Crystal & Symmetry & System & Functional & Computed energy gap [eV] \\
\hline
tetragonal NiCoBaP2 & I-4m2 & (100) facet, 3.8 Å thick film & HSE06 & 0.00 \\
HgTeCl & P-1 & sheet, 1 layer & mBEEF & 1.48 \\